When ZrO2 (polar orthorhombic, No. 29) doped with Ga and V on 3.12% and 3.12% of the cation sites respectively (stress-free, one quasi-random Zr30GaVO64 cell) is calculated with LDA, the mean static permittivity (at fixed strain) is 28.0, the static permittivity along the long axis a (at fixed strain) is 24.5, the static permittivity along b (at fixed strain) is 29.0 and the static permittivity along the polar axis c (at fixed strain) is 30.3. When Tb-doped, O-deficient tetragonal HfO2 (P42/nmc) with Tb on 18.8% of cation sites and compensating vacancies on 4.69% of O sites (stress-free, one quasi-random Hf26Tb6O61 cell) is calculated with r2SCAN (remark: the same calculation in r2SCAN+rVV10 missed its lab check; the tetragonal cell is distorted, and is tetragonal only on average; linear only in small fields; functionals disagree widely; nearer to cubic than to tetragonal), the mean static permittivity (at fixed strain) is 53.8, the lowest principal static permittivity (at fixed strain) is 27.9, the middle principal static permittivity (at fixed strain) is 32.9 and the highest principal static permittivity (at fixed strain) is 100.5. We ran PBEsol on perovskite CaTiO3 with 2 Er for Ti and 1 O vacancy in 8 formula units (lowest arrangement found, stress-free, space group P1, pseudocubic axes a ≤ b ≤ c, single domain at 0 K and fixed strain) (remark: the same calculation in r2SCAN+rVV10 missed its lab check; the cell is polar, so this may be a frozen ferroelectric's response; r2SCAN+rVV10 overestimates undoped CaTiO3's permittivity) and found that its mean static permittivity is 34.8, its static permittivity along a is 47.2, its static permittivity along b is 32.7 and its static permittivity along c is 24.3. When monoclinic (P21/c) ZrO2 with Sn on 6.25% of the cation sites (clamped to the polar phase's (001) plane at 0% biaxial strain, in its own lowest orientation, one quasi-random Zr30Sn2O64 cell) is calculated with LDA (remark: not checked against measurements), the mean static permittivity (at fixed strain) is 19.3, the static permittivity normal to the film (at fixed strain, with its long axis along the film's normal and its twofold axis in the film's plane) is 16.0, the mean optical permittivity is 5.30, the lowest principal static permittivity (at fixed strain) is 15.8, the middle principal static permittivity (at fixed strain) is 20.4 and the highest principal static permittivity (at fixed strain) is 21.6.